Calculated properties

Crystal	Symmetry	Case	Method	HSE06+SOC band gap of the bands used [eV]
Rb2TlGaSn4	Cc	temperature: 600, bands: hse06, carriers: holes, doping: 19	r²SCAN's bands fitted to HSE06's (with spin-orbit coupling)	0.36
CdZnSeS	R3m	-	r²SCAN's bands fitted to HSE06's (with spin-orbit coupling)	1.50
TeSe2	C2	-	r²SCAN's bands fitted to HSE06's (with spin-orbit coupling)	1.05
SnGeTe2	R3m	temperature: 600, bands: hse06, carriers: holes, doping: 19	r²SCAN's bands fitted to HSE06's (with spin-orbit coupling)	0.41
TlCuHfS$_3$	P2$_1$/m	temperature: 900, bands: hse06, carriers: electrons, doping: 19	r²SCAN's bands fitted to HSE06's (with spin-orbit coupling)	1.56
Ag$_2$In$_2$Te$_3$Se	C2	-	r²SCAN's bands fitted to HSE06's (with spin-orbit coupling)	0.79
CuTeSeBr	P2$_1$/c	temperature: 600, bands: hse06, carriers: holes, doping: 19	r²SCAN's bands fitted to HSE06's (with spin-orbit coupling)	1.75
MgSnSb2	I-42d	temperature: 600, bands: hse06, carriers: electrons, doping: 19	r²SCAN's bands fitted to HSE06's (with spin-orbit coupling)	1.07